DFT results

PBEsol + Landauer transport predicts that Mg segregated at the fcc Al Σ5 (310)[001] symmetric tilt GB (substituted for Al, areal solute concentration 3.96 atoms/nm²) (remark: the same calculation in r2SCAN missed its lab check on pure metals' clean boundaries; may not be converged) has a specific resistance added to the clean boundary's of 0.108 fΩ m², a specific resistance of 0.425 fΩ m², a mean electron reflection probability of 39.2 % and a Landauer conductance per area of 0.9222 ×10¹⁵ S/m². LAK + Landauer transport predicts that the (011) twin boundary in MnP-type NiSi with interstitial nitrogen (solute coverage 1.51 atoms/nm²) (remark: the same calculation in r2SCAN missed its lab check on pure metals' clean boundaries; may not be converged) has a specific resistance added to the clean boundary's of 0.51 fΩ m², a specific resistance of 2.39 fΩ m², a mean electron reflection probability of 57.2 % and a Landauer conductance per area of 0.2390 ×10¹⁵ S/m². PBEsol with spin–orbit coupling + Landauer transport predicts that Al at the Σ7 (321)[-111] symmetric tilt grain boundary in fcc Ir (substituting for Ir, 3.62 solute atoms per nm²) (remark: the same calculation in r2SCAN missed its lab check on pure metals' clean boundaries; the solute changed the boundary's structure; may not be converged) has a specific resistance added to the clean boundary's of 0.11 fΩ m², a specific resistance of 0.853 fΩ m², a mean electron reflection probability of 62.0 % and a Landauer conductance per area of 0.7266 ×10¹⁵ S/m². LAK + Landauer transport gives Mg segregated to the Σ11 (332)[1-10] symmetric tilt GB in face-centred cubic Cu (substituted for Cu, areal solute concentration 3.34 atoms/nm²) (remark: the same calculation in r2SCAN missed its lab check on pure metals' clean boundaries; may not be converged) a specific resistance added to the clean boundary's of -0.001 fΩ m², a specific resistance of 0.186 fΩ m², a mean electron reflection probability of 17.2 % and a Landauer conductance per area of 0.9276 ×10¹⁵ S/m². r2SCAN + Landauer transport predicts that the Mo-decorated Σ3(111)/[1-10] coherent twin GB in fcc-Rh (substituted for Rh, areal solute concentration 3.2 atoms/nm²) (remark: this method missed its lab check on pure metals' clean boundaries; may not be converged) has a specific resistance added to the clean boundary's of 0.135 fΩ m², a specific resistance of 0.209 fΩ m², a mean electron reflection probability of 31.6 % and a Landauer conductance per area of 1.512 ×10¹⁵ S/m². r2SCAN + Landauer transport gives Mn_Sc at the Σ3 (112)[1-10] STGB in L1₂ Al3Sc (solute coverage 0.61 atoms/nm²) (remark: this method missed its lab check on pure metals' clean boundaries; what a magnetic solute adds depends strongly on the functional; may not be converged) a specific resistance added to the clean boundary's of 0.070 fΩ m², a specific resistance of 1.85 fΩ m², a mean electron reflection probability of 51.0 % and a Landauer conductance per area of 0.2755 ×10¹⁵ S/m². LAK + Landauer transport gives NiAl (CsCl prototype) with Ni replaced by W at the Σ5 [001](210) STGB (solute coverage 5.45 atoms/nm²) (remark: the same calculation in r2SCAN missed its lab check on pure metals' clean boundaries; the solute changed the boundary's structure; may not be converged) a specific resistance added to the clean boundary's of 0.961 fΩ m², a specific resistance of 1.81 fΩ m², a mean electron reflection probability of 64.8 % and a Landauer conductance per area of 0.3573 ×10¹⁵ S/m². PBEsol + Landauer transport predicts that P at the (114)[1-10] Σ9 STGB of bcc W (interstitial solute, N/A = 4.69 nm⁻²) (remark: the same calculation in r2SCAN missed its lab check on pure metals' clean boundaries; the solute changed the boundary's structure; may not be converged) has a specific resistance added to the clean boundary's of 0.53 fΩ m², a specific resistance of 1.75 fΩ m², a mean electron reflection probability of 62.5 % and a Landauer conductance per area of 0.3566 ×10¹⁵ S/m². LAK + Landauer transport gives fluorite CoSi2 Σ5 (310)[001] symmetric tilt grain boundary with Ti replacing Co (solute coverage 1.12 atoms/nm²) (remark: the same calculation in r2SCAN missed its lab check on pure metals' clean boundaries; a lower structure may exist; a lower, rearranged form isn't counted; may not be converged) a specific resistance added to the clean boundary's of 0.18 fΩ m², a specific resistance of 2.65 fΩ m², a mean electron reflection probability of 67.6 % and a Landauer conductance per area of 0.2552 ×10¹⁵ S/m². LAK + Landauer transport predicts that W substituting for Ti at the (131) twin boundary in C54 TiSi2 (2.74 solute atoms per nm², with a the shortest axis and c the longest) (remark: the same calculation in r2SCAN missed its lab check on pure metals' clean boundaries; the solute hardly binds there; the solute's site lies off the boundary plane; may not be converged) has a specific resistance added to the clean boundary's of 0.64 fΩ m², a specific resistance of 2.55 fΩ m², a mean electron reflection probability of 61.5 % and a Landauer conductance per area of 0.2415 ×10¹⁵ S/m². LAK + Landauer transport predicts that W at the (221)[1-10] Σ9 STGB of bcc Mo (substituted for Mo, areal solute concentration 3.36 atoms/nm²) (remark: the same calculation in r2SCAN missed its lab check on pure metals' clean boundaries; the solute hardly binds there; the solute's site lies off the boundary plane; may not be converged) has a specific resistance added to the clean boundary's of -0.001 fΩ m², a specific resistance of 0.943 fΩ m², a mean electron reflection probability of 52.0 % and a Landauer conductance per area of 0.5518 ×10¹⁵ S/m². PBEsol + Landauer transport predicts that Ni_Al substitution at the Σ3 (111)[1-10] STGB in CsCl-type RuAl (solute coverage 6.49 atoms/nm²) (remark: the same calculation in r2SCAN missed its lab check on pure metals' clean boundaries; the functionals differ widely on the added resistance; the functionals differ on the solute's moment; may not be converged; its magnetic state is unsure) has a specific resistance added to the clean boundary's of 0.26 fΩ m², a specific resistance of 1.76 fΩ m², a mean electron reflection probability of 70.9 % and a Landauer conductance per area of 0.4034 ×10¹⁵ S/m². r2SCAN + Landauer transport predicts that substitutional Mo on the Al sublattice at the (211) twin boundary of θ-CuAl2 (solute coverage 2.71 atoms/nm²) (remark: this method missed its lab check on pure metals' clean boundaries; may include another fault beside the boundary; may not be converged) has a specific resistance added to the clean boundary's of 0.37 fΩ m², a specific resistance of 1.28 fΩ m², a mean electron reflection probability of 55.0 % and a Landauer conductance per area of 0.4283 ×10¹⁵ S/m². r2SCAN + Landauer transport predicts that Ag solute at the (11-21)[1-100] STGB in hcp Ru (substituted for Ru, areal solute concentration 2.39 atoms/nm²) (remark: this method missed its lab check on pure metals' clean boundaries; may not be converged) has a specific resistance added to the clean boundary's of 0.114 fΩ m², a specific resistance of 0.510 fΩ m², a mean electron reflection probability of 44.4 % and a Landauer conductance per area of 0.8712 ×10¹⁵ S/m².